Computed values

HSE06 run on Ba₂Pt₄Ga₃Sb [C222, #21], lanthanum-on-barium substitution, sublattice concentration 1/6 finished: substitution energy = -0.97 eV
PBEsol run on BaGe2 [Pnma], Tl substituting for Ge (site 1 of 3), 1 in 32 finished: substitution energy = 0.92 eV
MACE-MPA-0 (machine-learned potential) run on WTi₂VC₄ [R3̄m, #166], zirconium-on-tungsten substitution, sublattice concentration 1/4 finished: substitution energy = -1.22 eV
LDA run on BiSb₂Te₃ [P3̄m1, #164], selenium-on-tellurium substitution (next to 3 Sb), sublattice concentration 1/24 (remark: doubtful: it includes the strain energy of another functional's geometry) finished: substitution energy = -0.07 eV
PBEsol run on MoSi2-type Ti₂Pd, arsenic-on-titanium substitution, sublattice concentration 1/18 finished: substitution energy = -0.49 eV
PBEsol run on Ta₂Si (ditantalum silicide) [I4/mcm, #140], iridium-on-silicon substitution, sublattice concentration 1/8 finished: substitution energy = 0.53 eV
MACE-MPA-0 (machine-learned potential) run on AgInSeTe [R3m, #160], arsenic-on-tellurium substitution, sublattice concentration 1/7 finished: substitution energy = 0.66 eV
HSE06 run on kesterite AgCuZnSnSe₄, germanium-on-tin substitution, sublattice concentration 1/4 finished: substitution energy = 0.38 eV